Si-I, copper substitutional (Cu_Si), charge +1, spin 1, about C3v symmetry, nucleus: Si with 4 Si at 2.36 Å, 7.7 Å from the atom with the most spin, mean of 6 alike by PBEsol on HSE06 geometries (remark: the ground state is unsure) => net spin on the atom (in its Voronoi cell) 0.014 electrons